DFT results

Compound	Space group	Method	Magnetic moment [μB/atom]
MnCo2ZnO4	R-3m, #166	r²SCAN+U+rVV10	0.0